Computed values

| Compound | System | Functional | Remark | 0 K thermochemical limit for the reaction [eV] |
|---|---|---|---|---|
| gas-phase reaction e + Lu(OH) → Lu⁺ + OH + 2e | - | r²SCAN-D4//ωB97X-D3(BJ) | not checked against measurements | 11.70 |
| dissociative electron attachment to gas-phase CrO₂Br yielding CrOBr⁻ + O | - | ωB97M-V//ωB97X-D3(BJ) | not checked against measurements; unsure, as CCSD(T) disagrees | 2.13 |
| gas-phase dissociative ionization e⁻ + AlEtCl → AlCl⁺ + C2H5 + 2 e⁻ | - | ωB97M-V//ωB97X-D3(BJ) | not checked against measurements | 10.38 |
| gas-phase dissociative ionization e⁻ + Ru(Me-amd)2(CO) → Ru(Me-amd)(CO) + Me-amd⁺ (rearranged) + 2 e⁻ | Me-amd: N,N'-dimethylacetamidinato | PBE0-D3(BJ)//ωB97X-D3(BJ) | not checked against measurements | 11.72 |
| gas-phase DI channel e⁻ + PtF₃ → 2e⁻ + PtF₂⁺ + F | - | ωB97M-V//ωB97X-D3(BJ) | not checked against measurements | 13.66 |
| gas-phase ion-pair formation e⁻ + Si(NH2)(NMe2)2 → Si(NH2)(NMe2)⁺ + NMe2⁻ + e⁻ | - | ωB97M-V//ωB97X-D3(BJ) | not checked against measurements | 9.21 |
| electron-impact ion-pair formation from gas-phase InCl₂(NH₂) yielding InCl₂⁺ and NH₂⁻ | - | PBE0-D3(BJ)//ωB97X-D3(BJ) | not checked against measurements | 10.38 |
| the gas-phase dissociative ionization e⁻ + GeMe2(SiH3) → GeMe(SiH3)⁺ + CH3 + 2 e⁻ | - | B2GP-PLYP-D3(BJ)//ωB97X-D3(BJ) | not checked against measurements | 9.87 |
| dissociative attachment process e + InHCl₂ → Cl⁻ + InHCl in the gas phase | - | CCSD(T)//ωB97X-D3(BJ) | not checked against measurements | 0.40 |
| gas-phase dissociative ionization e⁻ + CF2=C=CF2 → C3F3⁺ + F + 2 e⁻ | parent molecule: tetrafluoroallene | ωB97M-V//ωB97X-D3(BJ) | - | 13.15 |
| gas-phase dissociative ionization e⁻ + CF3C≡CH → CF3CC + H⁺ + 2 e⁻ | parent molecule: 3,3,3-trifluoropropyne | PBE0-D3(BJ)//ωB97X-D3(BJ) | - | 19.33 |
| gas-phase dissociative ionization e⁻ + HfCp2(OH) → HfCp(OH)⁺ + Cp + 2 e⁻ | - | r²SCAN-D4//ωB97X-D3(BJ) | not checked against measurements | 10.31 |